Formula, Symmetry, Functional, Result
PON, Pnma, HSE06, electronic contribution to the dielectric constant 2.83; lowest optical phonon frequency at Γ -143 cm^-1; highest phonon frequency at Γ with the non-analytical term correction 1668 cm^-1
TaWO7Cl, P-1, r²SCAN, electronic contribution to the dielectric constant 4.28; lowest optical phonon frequency at Γ 46 cm^-1; highest phonon frequency at Γ with the non-analytical term correction 992 cm^-1; total width Δω of the hyperbolic spectral ranges 748 cm^-1; lowest polar phonon frequency 67 cm^-1
willemite (zinc silicate), -, r²SCAN, electronic contribution to the dielectric constant 2.97; lowest optical phonon frequency at Γ 75 cm^-1; highest phonon frequency at Γ with the non-analytical term correction 1005 cm^-1
Ba13Sn8Si6As22, I-42m, r²SCAN, electronic contribution to the dielectric constant 10.86
Ti2NdLiO6, Pmc2_1, PBEsol, electronic contribution to the dielectric constant 5.70; lowest optical phonon frequency at Γ 122 cm^-1; highest phonon frequency at Γ with the non-analytical term correction 855 cm^-1; mean infrared-active phonon frequency 218 cm^-1
SnZrF6, R-3, r²SCAN, electronic contribution to the dielectric constant 2.37; lowest optical phonon frequency at Γ 41 cm^-1; highest phonon frequency at Γ with the non-analytical term correction 599 cm^-1; mean infrared-active phonon frequency 102 cm^-1
ThC2N4, I4/mmm, r²SCAN, electronic contribution to the dielectric constant 4.67
sodium tetrabromoaluminate (NaAlBr4), I4_1/a, r²SCAN, electronic contribution to the dielectric constant 2.98
ThB2P2O10, Cc, r²SCAN, electronic contribution to the dielectric constant 2.49; lowest optical phonon frequency at Γ 41 cm^-1; highest phonon frequency at Γ with the non-analytical term correction 1529 cm^-1
RbBO2, Fd-3m, r²SCAN, electronic contribution to the dielectric constant 3.19; frequency of the lowest-lying optical mode 172 cm^-1; highest phonon frequency at Γ with the non-analytical term correction 985 cm^-1; width of the range with a negative dielectric constant within the 770–1250 cm⁻¹ window 111 cm^-1
NaGeP, R3m, r²SCAN, electronic contribution to the dielectric constant 8.90
tetradymite (Bi2Te2S), R-3m, r²SCAN, electronic contribution to the dielectric constant 17.80